At the r2SCAN+rVV10 level, the AgGaTeSe(221) surface (Cc) shows a surface energy γ of 0.46 J m⁻². At the an optimally tuned hybrid with spin-orbit coupling level, Mg₃MoO₆ (R3̄) shows a calculated E_g of 4.44 eV. At the DFT-r2SCAN level, Zr₅RuSb₃ (P6₃/mcm) shows an atomic volume of 21.3 Å³ per atom. At the DFT-r2SCAN level, Rb₆SeI₄ (R3̄c) shows an atomic volume of 49.1 Å³ per atom. According to DFT-r2SCAN, ScInS3 (I41/amd) (element: In) has a mean In 3d5/2 core-level shift due to screening of 0.94 eV. According to DFT-r2SCAN, La₂IrGe₂ (C2/m) has an atomic volume of 23.8 Å³ per atom. At the r2SCAN+rVV10 level, Li₄BaMg₂ (I4/mmm) (remark: the magnetic order is undecided) shows a highest magnetic moment on any atom of 0.07 Bohr magnetons, a volume magnetization μ_0M of 0.03 T and an absolute DOS spin polarization at E_F of 4 %. According to r2SCAN+U, olivine manganese(III) phosphate has a theoretical density of 3.76 g/cm^3 and an energy relative to the most stable decomposition products of 5 meV per atom. In the lab, MnPO4 (Pnma) shows a density of 3.4 g/cm³ (purpurite). According to DFT-HSE06, Cr₂TiO₅ (Cmcm) has a magnetic moment per atom of 0.00 Bohr magnetons per atom. According to DFT-r2SCAN, Mn5Fe5Si6 (Amm2) (no spin) has a theoretical density of 6.99 g/cm^3, an E_coh per atom of 4.26 eV per atom and a Fermi-level density of states of 0.85 per eV per atom. According to DFT-r2SCAN, NaInW2O8 (P2/c) has an ion-clamped dielectric constant (r²SCAN) of 4.00. According to the study of a defect (r2SCAN+rVV10, against HSE06's band edges), the cobalt interstitial (Coᵢ) in Ag₂HgSiSe₄ (I4̄2m) has a defect formation enthalpy at mid-gap E_F under the growth conditions most favourable to the defect of 0.96 eV and a ΔE_f of the interstitial (E_F at mid-gap, μ of the pure element) of 0.66 eV. At the r2SCAN+rVV10 level, NiAu(CN)4 (Cmcm) shows a magnetic moment per atom of 0.00 Bohr magnetons per atom. According to r2SCAN+rVV10, Cu₂Cd₃Cl₈ (C2/m) has a K_0 of 31 GPa. At the DFT-HSE06 level, LaAsO3 (P21/m) shows a calculated direct band gap of 3.98 eV. At the DFT-r2SCAN level, the Ni2In-type MnNiGa(101̄2) surface shows a r²SCAN adsorption energy of H of -0.64 eV, a r²SCAN adsorption energy of Cl of -1.67 eV and an E_ads(H) − E_ads(Cl) (r2SCAN) of 1.03 eV. According to the RPA on formation and cohesion (on r2SCAN's orbitals), rock-salt chromium nitride has a formation energy E_f at the RPA level of -0.63 eV per atom and a RPA atomization energy per atom of 4.83 eV per atom. In the lab, it shows a formation enthalpy of -29 kcal/mol, or -0.629 eV/atom (298 K) and a cohesive energy of 5.15 eV per atom (rock-salt). At the DFT-r2SCAN level, the Y₆MgFe₂(010) surface (Immm) shows an E_vac − E_F of 2.88 eV. According to r2SCAN+rVV10, a neutral cadmium vacancy defect (Vac_Cd) in spinel CdSc₂Se₄ has a change in total cell magnetization due to one vacancy of 0.00 Bohr magnetons. At the DFT-r2SCAN level, In₂TeSe₂ (I4₁md) shows a theoretical density of 4.84 g/cm^3, an energy relative to the most stable decomposition products of -7 meV per atom and an E_coh per atom of 3.04 eV per atom. According to DFT-HSE06, BaSr3Hf4O12 (P4/mmm) has a theoretical density of 7.68 g/cm^3 and an energy relative to the most stable decomposition products of 30 meV per atom. At the r2SCAN+rVV10 level, Y(SH)2Cl (P21/m) shows a magnetic moment per atom of 0.00 Bohr magnetons per atom. At the r2SCAN+rVV10 level, the AsN₉(021) surface (P2₁/c) shows a surface energy γ of 0.18 J m⁻². According to HSE06 with spin-orbit coupling where it matters, at 300 K, Sr8PtSi2O14 (C2) has an n-type DOS effective mass m_d* at the HSE06 level of 6.04 m_0. At the DFT-r2SCAN level, Ac4AsTe3 (Cmmm) shows a theoretical density of 7.73 g/cm^3, an energy relative to the most stable decomposition products of 2 meV per atom, an E_coh per atom of 4.78 eV per atom and a Fermi-level density of states of 0.48 per eV per atom. According to r2SCAN+rVV10, Nd₂Ti₂O₅Se₂ (I4/mmm) has a K_0 of 113 GPa. At the r2SCAN+rVV10 level, Pa₂VS₆ (P2₁/c) shows a calculated E_g of 0.17 eV. At the DFT-r2SCAN level, Co₇ZnSi₁₆ (Fm3̄m) shows a formation energy of -0.31 eV per atom. At the DFT-r2SCAN level, CaGaP (P4/nmm) shows an atomic volume of 23.4 Å³ per atom. According to r2SCAN+rVV10, TmTe₅ (Cmcm) has a theoretical density of 6.36 g/cm^3, an energy relative to the most stable decomposition products of 78 meV per atom and a Fermi-level density of states of 0.27 per eV per atom. According to DFT-r2SCAN, Tc₄Al₃ (I4/mmm) has a magnetic moment per atom of 0.00 Bohr magnetons per atom. According to r2SCAN+rVV10, a neutral germanium vacancy defect (Vac_Ge) in ordered GeTe₀.₂Se₀.₈ (R3m) (Ge-rich growth conditions) has a formation enthalpy of -0.36 eV.